Calculated properties

Crystal & Symmetry & System & Method & Remark & Result \\
\hline
rutile titania & P4$_{2}$/mnm & +1% equibiaxial strain in (001) & r2SCAN meta-GGA & doubtful: two programs disagree under PBEsol & lowest optical phonon frequency at Γ (imaginary shown as negative) 20.99 cm^-1 \\
alpha-lithia & - & +3.6% (001) biaxial strain, out-of-plane dimension fixed & r2SCAN+D3(BJ) & doubtful & lowest optical phonon frequency at Γ (imaginary shown as negative) 420.2 cm^-1 \\
ScSbO$_{4}$ & I4$_{1}$/amd & lattice parameters set to ScPO$_{4}$ values & DFT (PBEsol) & - & lowest optical phonon frequency at Γ (imaginary shown as negative) -223.9 cm^-1; average ε$_{∞}$ 4.776; static refractive index n(0) averaged over directions 2.185; linear birefringence (e-ray index minus o-ray index) 0.235 \\
SiGe & Pmma & -2.4% equibiaxial strain in (100) & MACE-MPA-0 (machine-learned potential) & - & lowest optical phonon frequency at Γ (imaginary shown as negative) 106.8 cm^-1 \\
Sn$_{2}$NiCu$_{4}$Ag & Pm & - & MACE-MPA-0 (machine-learned potential) & - & lowest optical phonon frequency at Γ (imaginary shown as negative) 76.91 cm^-1 \\
GaScN$_{2}$ & R3m & - & MACE-MPA-0 (machine-learned potential) & - & lowest optical phonon frequency at Γ (imaginary shown as negative) 97.71 cm^-1 \\
CaCu5-type SrCu5 & P6/mmm & -3% biaxial strain in the (0001) plane & DFT (PBEsol) & - & lowest optical phonon frequency at Γ (imaginary shown as negative) 81.58 cm^-1 \\
Ga$_{2}$WHf$_{6}$ & P-62m & - & PET-OMat-S (machine-learned potential) & - & lowest optical phonon frequency at Γ (imaginary shown as negative) 54.52 cm^-1 \\
AlGaInP$_{3}$ & P3m1 & - & PET-MAD-S 1.6 (machine-learned potential) & - & lowest optical phonon frequency at Γ (imaginary shown as negative) 61.62 cm^-1 \\
rhombohedral aluminium carbide & R-3m & +4.5% equibiaxial strain in (0001) & revPBE & - & lowest optical phonon frequency at Γ (imaginary shown as negative) 167.1 cm^-1 \\
Sr$_{2}$SiCO$_{6}$ & R32 & +2% equibiaxial strain in (0001) & PET-OMat-S (machine-learned potential) & - & lowest optical phonon frequency at Γ (imaginary shown as negative) 95.41 cm^-1 \\
HfTaBa$_{2}$O$_{6}$ & P4/mmm & - & MACE-MPA-0 (machine-learned potential) & - & lowest optical phonon frequency at Γ (imaginary shown as negative) 79.35 cm^-1 \\